Calculations on the reaction Cu* + H(Me2amd)(g) → Cu(Me2amd)(g) + 0.5 H2(g) (Me2amd = N,N'-dimethylacetamidinate) at the added Cu atom (originally bonded to 3 Cu) on Cu(111) with an adatom (1.37 nm² slab cell) with RPBE//r²SCAN+rVV10 (remark: not checked against measurements) yield an overall reaction energy per atom removed of 1.91 eV.
Calculations on gas-phase fragmentation of the RhBr(CO)₂⁻ anion to Rh(CO)₂⁻ and atomic bromine with ωB97M-V//ωB97X-D3(BJ) (remark: not checked against measurements) yield a dissociation energy at 0 K of 3.53 eV.
With HSE06 on r²SCAN geometries, we obtain for a Ga atom (bonded to 5 O at 1.92 to 2.06 Å) in amorphous multicomponent oxide with In, Ga and Zn cations in a mole ratio of 3:1:1 (quenched, defect-free, sample ID 2) (remark: such values missed their lab check; a learned potential made the glass) a quadrupole coupling C_Q of ⁷¹Ga of 9.8 MHz.
Calculations on V_O with added S near the a-Al₂O₃/a-InGaZn₄O₇ interface (0.2 Å deep in a-Al₂O₃, measured from interface 1) with HSE06 (remark: one site in one model) yield a net spin moment (charge state +4) of 0.00 μB, a length of the S atom's shortest bond, to O (charge state +4) of 1.573 Å and an intrinsic atomic orbital (IAO) charge of the S atom (charge state +4) of 0.82 e.
Calculations on an O atom (bonded to 1 In, 1 Ga and 2 Zn at 1.91 to 2.23 Å) in amorphous multicomponent oxide with In, Ga and Zn cations in a mole ratio of 1:3:2 (quenched, defect-free, sample ID 5) with LAK on r²SCAN geometries (remark: such values missed their lab check; a learned potential made the glass) yield a quadrupole coupling C_Q of ¹⁷O of 2.91 MHz.
Calculations on the reaction H* + H* → H2(g) (recombinative desorption) at the two atoms of one dimer (Si-H and Sn-H) on otherwise clean Si(001)-2×1 (2.36 nm² cell) with r²SCAN+rVV10 (remark: this method missed its lab check on barriers; the surface rearranged as it relaxed) yield an activation barrier of 1.59 eV and a reverse barrier (from the adsorbed products) of 0.38 eV.
With LDA, we obtain for tetragonal (P42/nmc) ZrO2 with Y on 3.12% of the cation sites and V on 3.12% of the cation sites (stress-free, one quasi-random Zr30YVO64 cell) (remark: the same calculation in r2SCAN+rVV10 missed its lab check) a mean static permittivity (at fixed strain) of 33.2, a lowest principal static permittivity (at fixed strain) of 26.9, a middle principal static permittivity (at fixed strain) of 36.3 and a highest principal static permittivity (at fixed strain) of 36.5.
With harmonic transition-state theory on r²SCAN+rVV10//rev-vdW-DF2, we obtain for the reaction cyclo[C(CF3)CHC(CF3)OSiHO]* → SiHOC(CF3)(CHC(CF3)(O))* on Ir(211) (remark: the same calculation in rev-vdW-DF2 missed its lab check on barriers) a log10 of the forward rate constant in s⁻¹ (200 °C) of 5.7, a log10 of the forward rate constant in s⁻¹ (300 °C) of 6.9, a log10 of the forward rate constant in s⁻¹ (400 °C) of 7.8 and a log10 of the backward rate constant in s⁻¹ (300 °C) of 9.4.
Calculations on the aqueous oxidation of the Si-H bond of Si(OSiH3)3-H (a cluster model of silicon's native oxide) by H2O2 with HF (stepwise oxidation by 1 molar preassociated etchant with 3 added explicit waters) with r²SCAN-D4/SMD//B3LYP-D4 (remark: this method missed its lab check; the change with temperature is unreliable) yield a log10 of the Eyring rate per bond in s⁻¹ (80 °C, 1 mol/L of preassociated etchant) of 0.6.
Calculations on Os_{Ga} in InGaZnO₄ (IGZO) [P2/m] (ordered cation arrangement, net magnetization 2 μB (q = +3), 1 μB (q = +2)) with r²SCAN (remark: such energies were too low in their lab check) yield a vertical emission energy if radiative (electron capture at charge +3) of 0.56 eV and a vertical photoionization energy (hole release from charge +3) of 1.23 eV.
With HSE06, we obtain for interstitial H next to interstitial H in monoclinic HfO2 [P21/c] (charge -1, spin 1/2, about Ci symmetry, nucleus: Hf with 7 O at 2.05 to 2.25 Å, 4.62 Å from the atom with the most spin, mean of 2 alike) (remark: hardly checked against measurements for such a metal; this charge is never the stable one; the orbital term is left out, and may be large; the isotropic part lacks core polarization) an isotropic ¹⁷⁷Hf hyperfine coupling a of 9.47 MHz and an axial ¹⁷⁷Hf hyperfine coupling b (A∥ = a + 2b) of -0.28 MHz.
With scalar-relativistic r²SCAN, we obtain for an isolated pair of neutral Al and Ir atoms (lowest electronic state found) a highest occupied orbital energy (0.6 Å apart) of -5.08 eV, a highest occupied orbital energy (0.7 Å apart) of -5.21 eV, a highest occupied orbital energy (0.8 Å apart) of -4.73 eV, a highest occupied orbital energy (0.9 Å apart) of -4.11 eV, a highest occupied orbital energy (1 Å apart) of -3.95 eV and a highest occupied orbital energy (1.1 Å apart) of -3.65 eV.
Calculations on the reaction H* + Cl* → HCl(g) (recombinative desorption) at neighbouring atoms of two dimers in one row (Ge-H and Sn-Cl) on otherwise adsorbate-free Ge(001)-(2×1) (in-plane supercell area 2.56 nm²) with transition-state theory on RPBE//r²SCAN+rVV10 (remark: r2SCAN+rVV10 missed its lab check on barriers; the products lie above the transition state; the saddle may be that of another motion) yield a log10 of the rate constant of crossing the barrier in s⁻¹ (300 °C) of 4.3, a log10 of the rate constant of crossing the barrier in s⁻¹ (400 °C) of 5.8 and a log10 of the rate constant of crossing the barrier in s⁻¹ (500 °C) of 6.9.
Calculations on O interstitial migration in TiSi (titanium monosilicide) [Pnma] (along [001], the slowest diffusion direction) with r²SCAN + harmonic transition-state theory (remark: not checked against measurements; most of the impurity would be trapped at vacancies, so a measured diffusivity would be lower) yield a log10 of the diffusivity in m²/s (100 °C) of -24.0, a log10 of the diffusivity in m²/s (400 °C) of -16.1, a log10 of the diffusivity in m²/s (800 °C) of -12.5, an activation energy of diffusion (Arrhenius slope at 400 °C) of 1.30 eV and a log10 of the diffusion prefactor D0 in m²/s (400 °C) of -6.3.
Calculations on the aqueous conversion of [MoO2(C6H5O3)(OH)(H2O)] (distorted octahedral, singlet, ligand bound by 1 carbonyl O and 1 phenolic O) to [MoO2(C6H5O3)(OH)] (trigonal bipyramidal, singlet, ligand bound by 1 carbonyl O and 1 phenolic O) (balanced by liquid water; ligand, in any protonation state: maltolate) with r²SCAN-D4/SMD//B3LYP-D4 with no outer waters (remark: not checked against measurements) yield a standard Gibbs energy change at 25 °C of 5.7 kJ/mol.
Calculations on an S atom (in a molecule with no bond to the surface; bonded to H and C) of intact adsorbed PhSH on amorphous SiO₂ surface with Si-CH₃ species at an areal density of 4.1 nm⁻² (coverage = 0.69/nm2) with PBEsol ΔSCF on r²SCAN+rVV10 geometries (remark: not checked against measurements; one small patch, and a learned potential made the glass) yield a core-level S 2p3/2 binding-energy shift (relative to S bonded to H and C in gaseous PhSH) of -1.14 eV.
With r²SCAN+rVV10, we obtain for the GaN (0001) face bearing H₂O on one in four first-layer Ga atoms and OH on all the others, once it has adsorbed 7.6 HCl/nm² (1.05 nm² slab cell) (remark: a rebuilt layer, which a real surface needn't reach; from a provisional projection; the polar slab has an unscreened field; the starting surface has a lower form) a mean Cl-Ga ICOHP (added Cl bonded to 1 Ga) of -6.75 eV and a mean Cl-Ga bond order ICOBI (added Cl bonded to 1 Ga) of 0.85.
Calculations on the gas-phase dissociative ionization e⁻ + MoHF2 → MoF2⁺ + H + 2 e⁻ with PBE0-D3(BJ)//ωB97X-D3(BJ) (remark: not checked against measurements) yield a thermochemical threshold energy at 0 K of 11.37 eV.
Calculations on the aqueous conversion of [CaF(OH)(H2O)6] (distorted square antiprismatic, singlet) to [CaF(OH)(H2O)4] (octahedral, singlet) (reaction balanced with liquid water) with r²SCAN-D4/SMD//B3LYP-D4 with no outer waters (remark: not checked against measurements) yield a standard Gibbs energy change at 25 °C of -0.8 kJ/mol.
With r²SCAN+rVV10, we obtain for non-polar orthorhombic (Pbcn) HfO₂ where V fills 12.5% and charge-compensating vacancies fill 3.12% of the cation sites (cell and ions relaxed to zero stress, single Hf₂₇V₄O₆₄ SQS cell) a mean Bader charge of V of 2.36 e, a mean Bader charge of Hf of 2.73 e and a mean Bader charge of O of -1.30 e.
With ωB97M-V//ωB97X-D3(BJ), we obtain for the gas-phase ion-pair formation e⁻ + BH2(SMe) → BH(SMe)⁺ + H⁻ + e⁻ (remark: not checked against measurements) a thermochemical threshold energy at 0 K of 10.71 eV.
Calculations on HF-mediated Si–N bond scission in the SiCN model cluster Si(OH)₃-N(CH₃)₂ in water (3 extra explicit H2O, [etchant] = 1 M, associative pathway) with B3LYP-D4/C-PCM (remark: this method missed its lab check; ωB97M-V's Si-N barriers are far below those from measured etch rates) yield a Gibbs energy rise at 25 °C (between the two points that set ωB97M-V's barrier) of 10.2 kJ/mol.
Calculations on polar orthorhombic ZrO₂ (space group 29) with cation-site Ba at 3.12% and compensating O vacancies on 1.56% of the O sublattice (fully relaxed (zero stress), one Zr₃₁BaO₆₃ SQS realization, single ferroelectric domain, Voigt axes 1 ∥ long lattice vector and 3 ∥ P counted from fluorite) with r²SCAN+rVV10 (remark: not checked against measurements) yield an elastic constant C11 of 356 GPa, an elastic constant C22 of 349 GPa, an elastic constant C33 of 351 GPa, an elastic constant C23 of 114 GPa, an elastic constant C13 of 104 GPa and an elastic constant C12 of 134 GPa.
Calculations on a rearranged form of bare β-Si3N4(0001), after replacing 2 N by 3 O at 0.7 places per nm² (1.50 nm² slab cell) with rev-vdW-DF2//r²SCAN+rVV10 yield a shift of the vacuum level from the unmodified surface (against the potential deep in the slab) of 0.07 eV.